crystal & space group & theory & magnetic moment [μB/atom] \\
\hline
Al$_{12}$Ir$_{13}$Si$_{16}$ & Pm$\bar{3}$m & PBEsol & 0.0 \\
Mo$_{3}$OS$_{3}$ & R$\bar{3}$ & r2SCAN & 0.0 \\